crystal  space group  case  functional  mean nearest-neighbour distance [Å]  mean distance d_avg of the 12 nearest atoms from the K site [Å]
tetragonal K₂HfCl₄Br₂  No. 87  cell parameters taken from Rb₂HfCl₄Br₂  r²SCAN  2.679  3.711